Computed values

With r2SCAN, we obtain for La4Al3O10 (space group I4/mmm) a mean atomic volume of 11.7 Å³/atom. With r2SCAN, we obtain for a (101) slab of tetragonal TlLaW<sub>2</sub>O<sub>8</sub> (space group I-4) an E<sub>surf</sub> of 0.51 J m-2. Calculations on VCuSi (space group P4/nmm) with LDA yield a calculated VBM–CBM gap of 0.00 eV. With r2SCAN+rVV10, we obtain for rhombohedral Ba<sub>2</sub>Pr<sub>2</sub>Bi<sub>3</sub> (space group R-3m) a G-modulus of 12 GPa and a Young's modulus of 30 GPa.